Calculated properties

## transition state of the gas-phase protolysis SiH(N(CH3)2)3 + PH3 → CH3N(CH3)Si(N(CH3)2)(PH2)N(CH3)CH3 + H2, along the singlet reaction coordinate
ωB97X-D3(BJ) results
H-H distance (forming bond): 1.01 Å
H-H Mayer bond order (forming bond): 0.38